First-principles data

| Formula | Space group | System | Theory | Frontier d-band width W [eV] | Largest hopping integral in the frontier d bands [eV] | Spread of the on-site energies of the frontier d orbitals [eV] |
|---|---|---|---|---|---|---|
| MgVSe2 | No. 166 | bands: r2scan | r2SCAN | 1.60 | 0.223 | 0.15 |